Crystal, Symmetry, System, Functional, Remark, Surface energy [J/m²]
(001)-oriented monoclinic FeSb8B7F64 surface, Pm, -, r²SCAN+rVV10, -, 0.2
(110)-oriented cubic AlZr3 surface, Pm-3n, -, r²SCAN, -, 1.8
Zr5Ag2H8, I4/mmm, (001) surface, GGA-PBEsol, -, 1.7
(101)-oriented monoclinic Ca2Li3PN4 surface, P2_1/m, -, r²SCAN, may be polar, 1.5
(11-26)-oriented rhombohedral KGe2As3O12 surface, R-3, -, GGA-PBEsol, perhaps lowered by a distortion, 0.7
(110)-oriented tetragonal Ti3HfSr4O12 surface, I4_1/a, -, r²SCAN, -, 1.2
(100)-oriented monoclinic Ir3RuY5CaGe2Si4 surface, Cm, -, r²SCAN, -, 1.1
(210)-oriented monoclinic TaTi3Si4 surface, Pm, -, r²SCAN, -, 1.5
(310)-oriented cubic TiZr3O surface, Pm-3m, -, r²SCAN, -, 1.9
(11-26)-oriented rhombohedral Mg3Cs4GeI12 surface, R-3m, -, r²SCAN+rVV10, -, 0.2
(31-1)-oriented monoclinic Ru4CdPb3O14 surface, C2, -, r²SCAN, -, 0.9
(103)-oriented tetragonal CuLaSb2 surface, P4/nmm, -, GGA-PBEsol, -, 0.9
(111)-oriented tetragonal NiZrSi2 surface, P4/nmm, -, r²SCAN, -, 1.7
trigonal tantalum hemicarbide (Ta2C), P-3m1, (0001) surface, GGA-PBEsol, -, 2.8
La3WO6Cl3, P63/m, (10-10) surface, r²SCAN, -, 0.5
(0001)-oriented rhombohedral Nb2BiS4 surface, R-3m, -, r²SCAN+rVV10, -, 0.2
(10-10)-oriented hexagonal TaTiN2 surface, P-6m2, -, r²SCAN, -, 2.8
(331)-oriented orthorhombic Ag2Tb5Sb surface, Fmmm, -, r²SCAN+rVV10, -, 1.2
cubic hafnium oxysulfide (HfOS), P2_13, (201) surface, r²SCAN+rVV10, -, 1.4
NiSi2, Fm-3m, "(311) surface, no spin", GGA-PBEsol, -, 1.5
(310)-oriented tetragonal ZrHf4N4 surface, I4/m, -, r²SCAN, -, 1.7
SrGe2, P-3m1, (11-22) surface, r²SCAN, -, 0.6
Y2Cu2O2(OH)SeS, R-3m, (0001) surface, r²SCAN+D4, -, 0.2
(100)-oriented zinc blende boron phosphide surface, -, -, r²SCAN+rVV10, may be polar, 2.6